{"compound": "Cu3VS2Te2", "space_group": "Cmm2", "method": "mBEEF", "volume [Å³/atom]": 23}
{"compound": "W6PtGa", "space_group": "Pm-3", "method": "PBEsol", "remark": "without LO-TO splitting", "highest zone-center phonon frequency [cm-1]": 264}
{"compound": "LiAgBiAsO6", "space_group": "R3", "method": "SevenNet-0 (machine-learned potential)", "bulk modulus [GPa]": 41}
{"compound": "Cu2AgAl3", "space_group": "P4/mmm", "method": "EAM (force field)", "remark": "doubtful: it relaxed to a cell whose proportions differ from the given one's by over 8%", "elastic constant C44 [GPa]": 43.49, "Poisson's ratio (Hill average)": 0.355, "longitudinal speed of sound in a polycrystal [km/s]": 5.166, "transverse speed of sound in a polycrystal [km/s]": 2.447, "elastic Debye temperature [K]": 329.7}
{"compound": "MnCoAl", "space_group": "P4/nmm", "method": "WC", "remark": "doubtful: it includes the strain energy of another functional's geometry", "formation energy [eV/atom]": -0.3}
{"compound": "Hf2TiRu3Fe3Pb3", "space_group": "Imm2", "method": "r2SCAN", "lowest optical phonon at the zone centre (negative if imaginary) [cm⁻¹]": 87.99}
{"compound": "Zr2S2SeTe", "space_group": "Cm", "method": "r2SCAN+D3(BJ)", "density [g/cm³]": 4.940, "mean distance to the nearest neighbour [Å]": 2.641, "mean distance from Zr to its 6 nearest neighbours [Å]": 2.698}
{"compound": "Al2B4N5As", "space_group": "R3", "method": "LDA", "hole mass (harmonic mean over directions) [m_e]": 1.203}
{"compound": "La2Rh", "space_group": "R-3m", "system": "-2.4% biaxial strain in the (0001) plane, other dimensions held", "method": "PBEsol", "remark": "doubtful: it relaxed to a cell whose proportions differ from the given one's by over 8%", "calculated band gap [eV]": 0.0}
{"compound": "InGa6P4Sb3", "space_group": "Cm", "method": "MACE-MPA-0 (machine-learned potential)", "elastic Debye temperature [K]": 280.1}
{"compound": "Ca2CuZn", "space_group": "R3m", "method": "rVV10", "elastic constant C13 [GPa]": 17.07, "elastic constant C33 [GPa]": 30.79, "elastic constant C44 [GPa]": 10.78, "Poisson's ratio (Hill average)": 0.331}
{"compound": "PbTa2O6", "space_group": "P4/mmm", "method": "MACE-MPA-0 (machine-learned potential)", "shear modulus (Hill average) [GPa]": 83.39, "Young's modulus (Hill average) [GPa]": 218.8, "elastic constant C11 [GPa]": 368.4, "elastic constant C12 [GPa]": 84.92, "elastic constant C13 [GPa]": 125.0, "elastic constant C33 [GPa]": 336.0}
{"compound": "InAuSb2", "space_group": "Cmmm", "method": "TM", "formation energy [eV/atom]": 0.0}
{"compound": "CsRbOsO4", "space_group": "I-4", "method": "PBEsol", "mean electron effective mass [m_e]": 2.91}
{"compound": "InGaP2O8", "space_group": "C2", "method": "PET-OMat-S (machine-learned potential)", "bulk modulus [GPa]": 15}
{"compound": "Pb2CoZnO2Se2", "space_group": "P3m1", "method": "optB88-vdW+U", "remark": "not the ground state", "largest spin moment on one atom [μB]": 2.549}
{"compound": "Y2ScSi6", "space_group": "P6/mmm", "method": "PET-OMAD-S (machine-learned potential)", "elastic constant C11 [GPa]": 124.4, "elastic constant C12 [GPa]": 130.6, "elastic constant C13 [GPa]": 44.93, "elastic constant C33 [GPa]": 132.8, "elastic constant C44 [GPa]": 42.81}
{"compound": "ordered CdS0.2Te0.8", "space_group": "R3m", "method": "r2SCAN", "volume [Å³/atom]": 33}
{"compound": "MgLu3O", "space_group": "Pm-3m", "system": "+2% biaxial strain in the (111) plane", "method": "PBEsol", "volume [Å³/atom]": 21}
{"compound": "BaIrGe", "space_group": "P4/nmm", "system": "+1.5% biaxial strain in the (001) plane", "method": "HSE06", "remark": "doubtful: it relaxed to a cell whose proportions differ from the given one's by over 8%; without LO-TO splitting", "highest zone-center phonon frequency [cm-1]": 234}
{"compound": "KMgRhCl6", "space_group": "P312", "method": "PBEsol", "calculated band gap [eV]": 1.9}
{"compound": "LaNb2Ir2", "space_group": "Fmmm", "method": "MACE-MPA-0 (machine-learned potential)", "highest zone-centre vibration of the computed cell [cm⁻¹]": 231.5}
{"compound": "La2N", "space_group": "P-3m1", "method": "WC", "density of states within about 0.2 eV of the Fermi level [states/eV per atom]": 0.839, "mean Fermi velocity [10⁵ m/s]": 3.486}
{"compound": "Rb4K4SeS3", "space_group": "Pm", "method": "r2SCAN+D3(BJ)-ATM", "calculated band gap [eV]": 2.8}